Simulation summary

Within LDA, rhombohedral Sr2LiO6I (space group R-3) is found to have a conduction-band effective mass of 0.70 m_0.

Within EAM (force field), tetragonal CuAu2Ta (space group P4/mmm) (remark: doubtful: it relaxed to a cell whose proportions differ from the given one's by over 8%) is found to have a mean atomic volume of 16.4 Å^3/atom.

Within MACE-MPA-0+D3(BJ) (machine-learned potential), cubic SiN2 (space group Pa-3) is found to have a mean atomic volume of 7.2 Å^3/atom.

Within GGA-PBEsol, MgHgZnSe3 (space group P3m1) (-2% biaxial strain in the (11-20) plane) is found to have an E_strain of 5.218 meV atom⁻¹ and an average of the two in-plane principal stresses (tension taken as positive) of -1.605 GPa.

Within HSE, tetragonal RhMoZrHf (space group P4mm) (at 6 GPa) is found to have a mean atomic volume of 17.2 Å^3/atom.

Within vdW-DF-cx, rhombohedral GaW2C (space group R3m) (+2.4% biaxial strain in the (0001) plane, other dimensions held) is found to have a calculated band-gap energy of 0.00 eV.

Within GGA-PBEsol, trigonal Mo4TaCN4 (space group P3m1) is found to have a mean atomic volume of 10.1 Å^3/atom.

cubic TlCu4Mg (space group F-43m) was studied in GGA-PBEsol, where its lowest optical phonon frequency at Γ (imaginary shown as negative) equals 90.81 cm⁻¹.

tetragonal CoMo2Ta3 (space group P4/mmm) was studied in r²SCAN (remark: without LO-TO splitting), where its top zone-centre optical mode equals 247 cm⁻¹.

tetragonal ZnPt2Ru (space group I-4m2) was studied in GGA-PBEsol, where its bulk modulus B0 equals 254 GPa.

AlB2-type ZrB2 (space group P6/mmm) was studied in BEEF-vdW, where its DOS near EF (about ±0.2 eV) equals 0.108 states/eV per atom.

trigonal GeZr2S3Se3 (space group P3m1) was studied in TASK, where its conduction-band effective mass equals 0.48 m_0.